Calculated properties

DFT (r2SCAN) predicts that Mg3Ir4Sn [Pmmm] has an average volume of magnesium atoms by Bader partitioning of 4.8 Å3, an average volume of iridium atoms by Bader partitioning of 23.4 Å3 and an average volume of tin atoms by Bader partitioning of 13.6 Å3.

DFT (r2SCAN) gives SrRh3BAs [#63] an average volume of strontium atoms by Bader partitioning of 17.5 Å3, an average volume of rhodium atoms by Bader partitioning of 19.6 Å3, an average volume of boron atoms by Bader partitioning of 7.4 Å3 and an average volume of arsenic atoms by Bader partitioning of 18.7 Å3.

DFT (r2SCAN) predicts that Y2Mn12P7 [#174] has an average volume of yttrium atoms by Bader partitioning of 14.1 Å3, an average volume of manganese atoms by Bader partitioning of 11.5 Å3 and an average volume of phosphorus atoms by Bader partitioning of 18.6 Å3.

DFT (r2SCAN) gives Ca2RhTaO6 [P21/c] an average volume of calcium atoms by Bader partitioning of 11.3 Å3, an average volume of rhodium atoms by Bader partitioning of 11.7 Å3, an average volume of tantalum atoms by Bader partitioning of 8.9 Å3 and an average volume of oxygen atoms by Bader partitioning of 12.3 Å3.

DFT (r2SCAN) gives Ca3PdGa3Sn2 [#189] an average volume of calcium atoms by Bader partitioning of 14.2 Å3, an average volume of palladium atoms by Bader partitioning of 25.2 Å3, an average volume of gallium atoms by Bader partitioning of 21.8 Å3 and an average volume of tin atoms by Bader partitioning of 35.4 Å3.

DFT (r2SCAN) gives YMgGa [#189] an average volume of yttrium atoms by Bader partitioning of 18.2 Å3, an average volume of magnesium atoms by Bader partitioning of 8.0 Å3 and an average volume of gallium atoms by Bader partitioning of 41.2 Å3.

DFT (r2SCAN) predicts that CaNiGa [Pnma] has an average volume of calcium atoms by Bader partitioning of 13.6 Å3, an average volume of nickel atoms by Bader partitioning of 19.5 Å3 and an average volume of gallium atoms by Bader partitioning of 21.5 Å3.

DFT (r2SCAN) predicts that La2IrCu3Ga4 [#115] has an average volume of lanthanum atoms by Bader partitioning of 21.6 Å3, an average volume of iridium atoms by Bader partitioning of 23.6 Å3, an average volume of copper atoms by Bader partitioning of 16.4 Å3 and an average volume of gallium atoms by Bader partitioning of 17.0 Å3.

r2SCAN+rVV10 predicts that C5H12ClN [#14] has an average volume of carbon atoms by Bader partitioning of 10.1 Å3, an average volume of hydrogen atoms by Bader partitioning of 5.7 Å3, an average volume of nitrogen atoms by Bader partitioning of 12.6 Å3 and an average volume of chlorine atoms by Bader partitioning of 33.6 Å3.

DFT (r2SCAN) gives La2ZrIr3Ge4 [#115] an average volume of lanthanum atoms by Bader partitioning of 21.0 Å3, an average volume of zirconium atoms by Bader partitioning of 15.1 Å3, an average volume of iridium atoms by Bader partitioning of 24.0 Å3 and an average volume of germanium atoms by Bader partitioning of 17.4 Å3.

DFT (r2SCAN) predicts that BaAg5Al7 [#44] has an average volume of barium atoms by Bader partitioning of 24.7 Å3, an average volume of silver atoms by Bader partitioning of 21.6 Å3 and an average volume of aluminum atoms by Bader partitioning of 15.7 Å3.

r2SCAN+rVV10 predicts that C17H14CuN3S [P-1] has an average volume of nitrogen atoms by Bader partitioning of 16.0 Å3, an average volume of hydrogen atoms by Bader partitioning of 6.2 Å3, an average volume of copper atoms by Bader partitioning of 13.2 Å3, an average volume of carbon atoms by Bader partitioning of 10.3 Å3 and an average volume of sulfur atoms by Bader partitioning of 25.2 Å3.

r2SCAN+rVV10 gives Tl3Cr2ZrSe6 [C2/m] an average volume of thallium atoms by Bader partitioning of 29.2 Å3, an average volume of chromium atoms by Bader partitioning of 11.1 Å3, an average volume of zirconium atoms by Bader partitioning of 13.4 Å3 and an average volume of selenium atoms by Bader partitioning of 28.1 Å3.

DFT (r2SCAN) predicts that BiIn2TaO8 [Cmmm] has an average volume of bismuth atoms by Bader partitioning of 12.9 Å3, an average volume of indium atoms by Bader partitioning of 11.4 Å3, an average volume of tantalum atoms by Bader partitioning of 9.2 Å3 and an average volume of oxygen atoms by Bader partitioning of 13.6 Å3.

r2SCAN+U predicts that Bi2NiO6 [#58] has an average volume of bismuth atoms by Bader partitioning of 13.3 Å3, an average volume of nickel atoms by Bader partitioning of 8.5 Å3 and an average volume of oxygen atoms by Bader partitioning of 13.9 Å3.

r2SCAN+rVV10 gives C6H12O4 [P2/c] an average volume of carbon atoms by Bader partitioning of 8.3 Å3, an average volume of hydrogen atoms by Bader partitioning of 6.2 Å3 and an average volume of oxygen atoms by Bader partitioning of 11.9 Å3.

r2SCAN+rVV10 predicts that CrSnSe4 [#12] has an average volume of chromium atoms by Bader partitioning of 10.5 Å3, an average volume of tin atoms by Bader partitioning of 16.6 Å3 and an average volume of selenium atoms by Bader partitioning of 28.3 Å3.

DFT (r2SCAN) gives MnPd6Sn [#123] an average volume of manganese atoms by Bader partitioning of 11.1 Å3, an average volume of palladium atoms by Bader partitioning of 16.2 Å3 and an average volume of tin atoms by Bader partitioning of 15.2 Å3.

DFT (r2SCAN) gives La2Pd4Zn3Ga [#115] an average volume of lanthanum atoms by Bader partitioning of 22.2 Å3, an average volume of palladium atoms by Bader partitioning of 21.9 Å3, an average volume of zinc atoms by Bader partitioning of 15.0 Å3 and an average volume of gallium atoms by Bader partitioning of 16.6 Å3.

DFT (r2SCAN) predicts that ZrNiAl2 [#166] has an average volume of zirconium atoms by Bader partitioning of 16.0 Å3, an average volume of nickel atoms by Bader partitioning of 22.0 Å3 and an average volume of aluminum atoms by Bader partitioning of 12.1 Å3.

r2SCAN+rVV10 predicts that C6H4O4N2·2H2O [P-1] has an average volume of carbon atoms by Bader partitioning of 7.0 Å3, an average volume of hydrogen atoms by Bader partitioning of 2.5 Å3, an average volume of oxygen atoms by Bader partitioning of 16.2 Å3 and an average volume of nitrogen atoms by Bader partitioning of 13.7 Å3.

DFT (r2SCAN) predicts that VFe5Si4 [#123] has an average volume of vanadium atoms by Bader partitioning of 9.5 Å3, an average volume of iron atoms by Bader partitioning of 11.2 Å3 and an average volume of silicon atoms by Bader partitioning of 9.8 Å3.

r2SCAN+rVV10 gives Sr3Se2S [Immm] an average volume of strontium atoms by Bader partitioning of 19.3 Å3, an average volume of selenium atoms by Bader partitioning of 40.5 Å3 and an average volume of sulfur atoms by Bader partitioning of 37.1 Å3.

DFT (r2SCAN) gives V4AlSn [Cmmm] an average volume of vanadium atoms by Bader partitioning of 13.6 Å3, an average volume of aluminum atoms by Bader partitioning of 15.0 Å3 and an average volume of tin atoms by Bader partitioning of 22.4 Å3.

DFT (r2SCAN) predicts that MgCo6P4 [#187] has an average volume of magnesium atoms by Bader partitioning of 5.2 Å3, an average volume of cobalt atoms by Bader partitioning of 10.2 Å3 and an average volume of phosphorus atoms by Bader partitioning of 14.1 Å3.

DFT (r2SCAN) gives BaCd2(AsO4)2 [#148] an average volume of barium atoms by Bader partitioning of 24.2 Å3, an average volume of cadmium atoms by Bader partitioning of 14.0 Å3, an average volume of arsenic atoms by Bader partitioning of 7.8 Å3 and an average volume of oxygen atoms by Bader partitioning of 14.4 Å3.

DFT (r2SCAN) predicts that Zr3Fe2Cu2P4 [#164] has an average volume of zirconium atoms by Bader partitioning of 13.7 Å3, an average volume of iron atoms by Bader partitioning of 11.8 Å3, an average volume of copper atoms by Bader partitioning of 12.8 Å3 and an average volume of phosphorus atoms by Bader partitioning of 18.6 Å3.

DFT (r2SCAN) gives Cs (cesium) [#229] an average volume of cesium atoms by Bader partitioning of 120.1 Å3.

r2SCAN+rVV10 gives BaCaCdCl6 [#163] an average volume of barium atoms by Bader partitioning of 28.2 Å3, an average volume of calcium atoms by Bader partitioning of 13.0 Å3, an average volume of cadmium atoms by Bader partitioning of 15.8 Å3 and an average volume of chlorine atoms by Bader partitioning of 34.8 Å3.

r2SCAN+rVV10 gives LaY6Te8 [#225] an average volume of lanthanum atoms by Bader partitioning of 23.7 Å3, an average volume of yttrium atoms by Bader partitioning of 17.1 Å3 and an average volume of tellurium atoms by Bader partitioning of 42.0 Å3.

DFT (r2SCAN) gives HfNbZn2 [#123] an average volume of hafnium atoms by Bader partitioning of 15.1 Å3, an average volume of niobium atoms by Bader partitioning of 17.8 Å3 and an average volume of zinc atoms by Bader partitioning of 17.0 Å3.

DFT (r2SCAN) gives ErNi3Al9 [#155] an average volume of erbium atoms by Bader partitioning of 15.8 Å3, an average volume of nickel atoms by Bader partitioning of 29.5 Å3 and an average volume of aluminum atoms by Bader partitioning of 10.9 Å3.